{"formula": "HCOOH* dissociating to CHOH* + O* on Ru(101̄5) at 2.4 Me-amd/nm²", "case": "1.69 nm² cell, Me-amd: N,N'-dimethylacetamidinate", "xc": "harmonic transition-state theory on RPBE//rev-vdW-DF2", "remark": "the reactant is unbound in this method, so this means little", "log₁₀ of the forward rate constant kf (s⁻¹) at 200 °C": -1.9, "log₁₀ of the forward rate constant kf (s⁻¹) at 300 °C": 0.5, "log₁₀ of the forward rate constant kf (s⁻¹) at 400 °C": 2.3}